When the complex formed by a substitutional Al impurity at the Ga site and the O self-interstitial in InGaZnO4 (indium gallium zinc oxide) (#10) (ordered-cation model, N↑ − N↓ equivalent to 1 μB at q = +1 and 0 μB at q = 0) is calculated with r²SCAN (remark: one charge would lose its carrier to a band; such values missed their lab check), the effective phonon energy ħΩ in charge state +1, along the +1/0 configuration coordinate is 22 meV, the E_rel (q = 0, from the q = +1 geometry) is 1.11 eV, the mean number of phonons emitted (Huang–Rhys factor) on relaxing in charge state 0 from the charge +1 geometry is 29, the effective phonon energy ħΩ in charge state 0, along the +1/0 configuration coordinate is 33 meV and the PL band width W(0 K) for electron capture by the +1 state is 0.58 eV. We ran binary-encounter-Bethe (BEB) theory on G0W0 levels//ωB97X-D3(BJ) on gaseous NOI (name: iodooxonitrogen) (remark: not checked against measurements) and found that its electron-impact ionization rate constant (Maxwellian EEDF, T_e = 2 eV) is 4.5e-16 m³/s, its electron-impact ionization rate constant (Maxwellian EEDF, T_e = 3 eV) is 3.1e-15 m³/s, its electron-impact ionization rate constant (Maxwellian EEDF, T_e = 5 eV) is 1.7e-14 m³/s and its electron-impact ionization rate constant (Maxwellian EEDF, T_e = 10 eV) is 7.2e-14 m³/s. We ran r2SCAN+rVV10//rev-vdW-DF2 on the elementary step MoCl5* + SiI3* → MoCl4* + SiClI3* on Si-terminated Mo5Si3(110) (remark: the same calculation in rev-vdW-DF2 missed its lab check; the saddle has no imaginary mode on a rigid slab; further bonds break past the saddle) and found that its activation energy relative to the separately adsorbed reactants is 0.83 eV. We ran rev-vdW-DF2 on CHCHCO* dissociation into C2H2* and CO* on Ir(100) (remark: this method missed its lab check) and found that its activation barrier relative to the adsorbed reactant is 0.05 eV. When a substitutional W impurity at the Hf site in HfZrO4 (hafnium zirconate) (#7) (polar orthorhombic phase, Hf and Zr in alternate (001) planes, charge +1, spin 1/2, about C1 symmetry, nucleus: Hf with 7 O at 2.02 to 2.26 Å, 3.79 Å from the atom with the most spin) is calculated with HSE (remark: hardly checked against measurements for such a metal; the isotropic part lacks core polarization), the principal component of A(¹⁷⁷Hf) with the smallest absolute value is 1.58 MHz, the ¹⁷⁷Hf principal hyperfine coupling constant (middle by magnitude) is 1.73 MHz and the ¹⁷⁷Hf A-tensor eigenvalue of largest magnitude is 2.32 MHz. When an F atom (bonded to Ta; accepting an H bond from O; one of 3 alike) of intact adsorbed TaF5 on hydroxylated monoclinic HfO2(-111), with 2.3 terminal OH and 2.3 bridging OH per nm² (coverage 0.76 per nm²) is calculated with r2SCAN ΔSCF on r2SCAN+rVV10 geometries (remark: its lab check passed, but had no case like this; partly dissociated, with a bond stretched by over 18%; a bond of the surface opens), the binding energy E_b of the fluorine 1s level with respect to the vacuum level of the surface without adsorbates (calibrated to one measured line) is 690.11 eV. We ran r²SCAN on interstitial O in amorphous In-Zn oxide (In:Zn = 2:1) (mean over sites) (remark: a learned potential made the glass; not checked against measurements; it may sooner change its charge at most sites; a lower hop is often missed) and found that its lowest single-hop barrier (charge -2, the spare oxide ion moves on) is 0.96 eV and its lowest single-hop barrier (charge 0, the O-O bond passes to another pair of O) is 1.00 eV. When interstitial Ta in wurtzite GaN (P63mc) (net spin 0 μB at charge +3 and 1 μB at charge +2) is calculated with HSE (remark: the same atoms are lower as another defect; such energies were too low in their lab check), the vertical emission energy for recombination of a conduction band electron with the defect in charge state +3 is 0.38 eV, the vertical excitation energy from the defect level to the CBM, initial charge state +2 is 1.65 eV, the vertical photoluminescence energy for hole capture at charge +2 is 1.57 eV and the vertical excitation energy from the VBM to the defect level, initial charge state +3 is 2.84 eV. We ran binary-encounter-Bethe (BEB) theory on G0W0 levels//ωB97X-D3(BJ) on gaseous TaCl4(OH) (name: tetrachloro(hydroxo)tantalum) (remark: not checked against measurements) and found that its maximum of the total ionization cross section σ_ion(E) for electron collisions is 19.6 Å² and its electron energy at the ionization cross section maximum is 72 eV. When a substitutional Co impurity at the Al site in Al7BN8 (#8) (alloy with ordered site occupancy, 4b crystallographic site with 4 adjacent nitrogen atoms, 1.90 Å away on average) is calculated with r2SCAN with HSE06 band edges (remark: a further charge may be stable; this method missed its lab check), the highest stable defect charge state is 3 e and the lowest charge state that is stable is -2 e. When Al2O3/GaN(0001) with C_N near the interface (4.1 Å from the Al2O3/Ga-face GaN(0001) interface (interface 1), on the GaN side) is calculated with HISS (remark: one site in one model; the same calculation in HSE06 missed its lab check), the E(+1/0) − E_V, with E_V of GaN is 0.34 eV and the E(0/-1) − E_V, with E_V of GaN is 1.08 eV. When the reaction SiH2I2* → SiHI2* + H* on Ni-terminated δ-Ni2Si(100) (axes b < a < c) precovered with 2.9 PF3 per nm² (in-plane cell area 1.05 nm²) is calculated with harmonic transition-state theory on RPBE//rev-vdW-DF2 (remark: the layer rearranges into a higher form than its reference, and a lower one may exist), the log10(k_rev/s⁻¹) at 300 °C, per site at unit coverages is 9.5 and the log10 of the unblocked reaction probability per gas-surface encounter at 300 °C (no blocking by the layer) is -1.2. We ran r2SCAN with HSE06 band edges on interstitial Pt in α-quartz germanium(IV) oxide (#152) (remark: a lower state may be missing; an unsure finite-size correction; a charge may not be stable) and found that its zero-phonon line (ZPL) for hole capture at q = +1 is 2.87 eV, its relaxation energy E_rel (hole capture, initial charge +1) is 1.89 eV, its average phonon energy for hole capture in charge state +1 is 35 meV, its lower-bound estimate of the Huang–Rhys parameter S for hole trapping in charge state +1 is 53.6, its classical barrier height E_b for nonradiative h⁺ capture at q = +1 is 0.13 eV and its PL FWHM (300 K, hole capture, initial charge +1) is 0.79 eV. We ran r2SCAN on HSE06 geometries on the complex formed by a substitutional F impurity at the C site and a substitutional vanadium impurity at the Si site in 4H-carborundum (4H polytype, charge 0, spin 1, on the hexagonal site of Si and the quasi-cubic site of C, about Cs symmetry, nucleus: Si with 4 C at 1.85 to 1.91 Å, 3.09 Å from the atom with the most spin, mean of 2 alike) and found that its net spin within the atom's Voronoi cell is 0.015 electrons. When the etch reaction CuI(s) + CH4(g) → Cu(CH3)(g) + HI(g) of CuI (bulk) (F-43m) is calculated with HSE06-D3(BJ)//r2SCAN+rVV10 (remark: only r2SCAN+rVV10 has a lab check's verdict), the overall reaction energy per atom removed is 4.80 eV. When Ag (Fm-3m) (in shear on (110) along [001], other stresses relaxed) is calculated with r²SCAN, the shear stress (true) at 1.4% applied shear strain is 0.58 GPa, the shear stress (true) at 3.5% applied shear strain is 1.48 GPa, the shear stress (true) at 7% applied shear strain is 3.02 GPa, the shear stress (true) at 10.5% applied shear strain is 4.38 GPa and the shear stress (true) at 14% applied shear strain is 5.46 GPa. We ran optB88-vdW//rev-vdW-DF2 on the reaction Al(CH3CH(CH2)CH3)2* + Ti(N(CH3)2)2Cl2* → Al(CH3CH(CH2)CH3)2Cl* + Ti(N(CH3)2)2Cl* on Al-terminated Al3Ti(110) (remark: the same calculation in rev-vdW-DF2 missed its lab check; close to its periodic image, so may depend on the cell's size; only an estimate, as no saddle converged) and found that its activation energy relative to the separately adsorbed reactants is 0.69 eV. When the reaction B-O + CH3OH → B-OCH3 + H-O of one molecule with one B-O bond in BPSG with an atomic ratio B:P:Si = 3:2:14 (modeled as Si28B6P4O75) (at one 1.35 Å bond picked for a low product, with the attacked B bonded to 3 O, and the leaving O to 1 B and 1 Si at an angle of 155° to the bond, in the product) is calculated with r2SCAN+rVV10 (remark: the glass is a bond-switching model; other bonds change too), the net Bader charge of the boron atom under attack is 2.42 e, the Bader charge of the leaving oxygen is -1.51 e, the Bader charge on the O atom of the molecule is -1.38 e and the transferred-H Bader charge is 0.70 e. When near-interfacial Cu_i defect in an a-SiO2/a-InGaZnO4 stack (0.2 Å into the amorphous InGaZnO4 from interface 2, bonded to 4 O at charge +3, bonded to 2 O at charge +1, Fermi level at the VBM of amorphous InGaZnO4, against fcc Cu) is calculated with HSE (remark: one site in one model; a hybrid's energy for a metal is a doubtful reference; not checked against measurements), the E_form(q = +1) is -1.90 eV. We ran r²SCAN on an O atom (bonded to 2 Ga and 1 Zn at 1.86 to 1.92 Å) in non-crystalline In–Ga–Zn oxide with [In]:[Ga]:[Zn] = 1:4:1 (defect-free, melt-quenched sample 6) (remark: such values missed their lab check; a learned potential made the glass) and found that its oxygen-17 quadrupolar coupling C_Q is 4.44 MHz and its quadrupolar asymmetry is 0.21. When the complex formed by a substitutional Al impurity at the Ga site and interstitial Li in beta-gallium sesquioxide (charge +1, on the Ga site with 6 O at 1.94 to 2.07 Å, atom: O with 1 Li at 1.76 Å, 2 Ga at 1.90 to 2.00 Å and 1 Al at 1.92 Å, 1.8 Å from the defect) is calculated with r²SCAN, the net Bader charge on O in the ground state is -1.43 e and the shift in the QTAIM atomic charge of O from its value in the defect-free crystal is -0.13 e. When a surface Si atom (bonded to Si and 2 Ge, and to C of the adsorbate; 2.0 Å below the adsorbate-free surface's top heavy atom) beside reacted MgCp2 (turned into C10H10ClMg (with Cl from the slab, on Cl and Si)) on Si0.5Ge0.5(100)(2×1) surface with one chlorine atom bonded to each end of every dimer (surface coverage 0.82 nm⁻²) is calculated with HSE06 ΔSCF on r2SCAN+rVV10 geometries (remark: its lab check passed, but had no case like this; one random arrangement of the alloy; other products may be lower), the binding energy E_b of the silicon 2p3/2 level with respect to the vacuum level of the surface without adsorbates (calibrated to one measured line) is 105.64 eV and the E_B(Si 2p3/2) − E_B(substrate Si 2p3/2) is 0.20 eV. We ran r²SCAN on WC (tungsten monocarbide) (#187) (WC-type crystal, [0001] tensile test, cell otherwise free to relax) (remark: past the first instability in r2SCAN) and found that its σ_true at 30% tensile strain is 111.5 GPa, its σ_true at 32.5% tensile strain is 109.9 GPa and its σ_true at 35% tensile strain is 106.9 GPa. We ran HSE06-D3(BJ)//r2SCAN+rVV10 on the reaction O-SiH3* + glycol → O-SiH2(OCH2CH2OH)* + H2 (co-reactant's ligand exchange; following O-H* + SiH3(NiPr2) → O-SiH3* + HNiPr2; the grafted Si is bonded to one O of the surface) on α-cristobalite SiO2(101) surface with 4.9 single silanol groups/nm² (in-plane supercell area of 1.63 nm²) (remark: not checked against measurements) and found that its energy of adsorption of the unreacted species (exothermic taken as negative) is -0.98 eV, its E(separated products) − E(separated reactants) is -1.39 eV, its overall reaction energy at the most favourable site found (isolated reactants → isolated products) is -1.50 eV, its pre-desorption reaction energy E_rxn (vs. separated reactants) is -1.45 eV and its desorption energy E_des of the gaseous product is 0.06 eV.